DFT results

Within optB88-vdW//rev-vdW-DF2, the reaction TiF4* + H* → TiF3* + HF* on Si-terminated C54-TiSi2(111) (remark: this method puts whole depositions too far uphill) is found to have a reaction energy with each species adsorbed separately of 1.06 eV. The reaction MoO2Cl2 → MoOCl2* + O* at a full inhibitor layer of butylamine (bound by BuNH2 → C4H10N* + ½ H2; 5.9 per nm²), less one molecule per cell, on bare molybdenum(110) (1.54 nm² cell, gas at 10 Pa) was studied in transition-state theory on rev-vdW-DF2//r2SCAN+rVV10 (remark: not checked against measurements; from a constrained structure, not a true saddle; other bonds change too; the top may be a constrained point on the way into the layer; with estimated vibrations), where its log10(k_−1/s⁻¹) for the reverse step at 400 °C equals -11.5. GaCl3 adsorbed on clean TiN(100) (1.16 nm² cell) was studied in r2SCAN+rVV10 (remark: the adsorbed molecule has a nearly broken bond), where its change in the cell's dipole moment on adsorption (positive if its positive end points outward) equals -0.95 e Å, its work function change upon adsorption equals 1.45 eV, its adsorption-energy ZPE correction equals -0.01 eV and its ΔS_ads (harmonic, 250 °C, 1 bar) equals -156 J/(mol K). Re on the Si site (Re_Si) in zincblende SiGe (an ordered alloy, net spin 1 μB at charge 0 and 0 μB at charge -1) was studied in HSE06 hybrid DFT (remark: such values missed their lab check), where its ΔE_rel at q = 0, initial geometry q = -1 equals 0.05 eV, its HR factor, q = 0, starting at the q = -1 geometry equals 1.9, its energy of the effective phonon mode at charge 0, 1D configuration coordinate for the 0/-1 transition equals 26 meV, its ΔE_rel at q = -1, initial geometry q = 0 equals 0.05 eV, its HR factor, q = -1, starting at the q = 0 geometry equals 1.9 and its energy of the effective phonon mode at charge -1, 1D configuration coordinate for the 0/-1 transition equals 26 meV. the gas-phase dissociative electron attachment e⁻ + BH2(NMe2) → BH(NMe2)⁻ + H was studied in CCSD(T)//ωB97X-D3(BJ) (remark: not checked against measurements), where its thermochemical threshold at 0 K equals 4.57 eV. Within r2SCAN + Boltzmann transport with a constant mean free path, La3Ru8B6 in No. 69 (r2SCAN structure, axes a < b < c) (remark: not checked against measurements) is found to have a three-axis average of the transverse orbital MR at a field-mean free path product of 100 T nm of 3.6 %, a three-axis average of the transverse orbital MR at a field-mean free path product of 1000 T nm of 66 %, a longitudinal orbital MR (three-axis average, field × mean free path = 100 T nm) of 1.4 % and a longitudinal orbital MR (three-axis average, field × mean free path = 1000 T nm) of 18 %. CH3 adsorbed on the hydroxylated anatase TiO2 (001) surface (4.7 terminal OH nm⁻²) (coverage 0.78 per nm², intact) was studied in RPBE-D3//r2SCAN+rVV10 (remark: not checked against measurements; a self-trapped state could be lower; the gap nearly closes, so it's sensitive to the cell and method; the real surface's reconstruction is left out), where its ΔE_ads (negative means binding) equals -1.32 eV. Within r2SCAN ΔSCF, an In atom (with a share of the trapped electrons; neighbours O at 2.06, 2.14 and 2.17 Å; nearest metal In at 2.84 Å; 1.57 Å from the defect) at an O vacancy holding one H (charge -1; as H on metal; the missing O was bonded to 2 In and 1 Zn; nearest metals In at 1.6 Å, In at 1.8 Å, Zn at 2.2 Å, Zn at 2.6 Å and In at 3.4 Å) in a-InGaZnO4 (low density, 5.24 g/cc) (remark: not checked against measurements; a learned potential made the glass; metals trap two of the electrons, and in HSE06 such forms are almost never as stable as charge +1; without the cell's charged background, about 0.2 eV higher per unit of positive charge) is found to have a XPS chemical shift ΔEb of the In 3d level relative to its mean in the defect-free film of -0.46 eV. C2H2 adsorbed on Rh(211) was studied in rev-vdW-DF2, where its ΔZPVE on adsorption equals 0.07 eV, its net atoms-in-molecules (AIM) charge of the adsorbate equals -0.33 e, its change in work function due to adsorption of one adsorbate per 1.07 nm² equals -0.20 eV and its harmonic ν_max of the adsorbate equals 2968 1/cm. Within HSE06 on r2SCAN geometries, ZnO (hexagonal, P63mc) with 6.25% Sn occupancy on the Zn site (2.6×10²¹ cm⁻³) (periodic array of neutral dopants, at the undoped r2SCAN lattice, no spin-orbit coupling) (remark: not checked against measurements) is found to have a theoretical mean energy of the Sn s level in the gap (above the valence band edge) of 1.80 eV, a theoretical bottom of the Sn s level in the gap (above the valence band edge) of 1.73 eV, a theoretical top of the Sn s level in the gap (above the valence band edge) of 2.00 eV, a filling of the Sn s level in the gap of 100 % and a share on Sn of the Sn s level in the gap of 30 %. Mg on C's site in C in Fd-3m (in its lowest form at each charge) was studied in HSE06 hybrid DFT, where its V_rel (q = 0) equals 10.6 Å3, its biaxial strain coefficient of the defect formation energy ((001) plane, tensile positive), lowest value over all orientations, charge state 0 equals -585 meV/%, its biaxial strain coefficient of the defect formation energy ((001) plane, tensile positive), highest value over all orientations, charge state 0 equals -529 meV/%, its strain derivative of the defect formation energy for uniaxial stress along [110] (tensile strain positive), charge state 0, minimum over defect orientations equals -323 meV/% and its dE_f/dε for uniaxial stress ∥ [110] (ε > 0 in tension, q = 0, max. over orientations) equals -257 meV/%. Within r2SCAN+rVV10 on rescaled r2SCAN geometries, F at a vacancy trap on the N sublattice of tantalum(III) nitride (TaN) in No. 187 (remark: not checked against measurements) is found to have a base-10 logarithm of the number of vacancies per host atom needed to bind half of the fluorine atoms at 100 °C of -46.7, a base-10 logarithm of the number of vacancies per host atom needed to bind half of the fluorine atoms at 400 °C of -26.3 and a base-10 logarithm of the number of vacancies per host atom needed to bind half of the fluorine atoms at 800 °C of -16.9.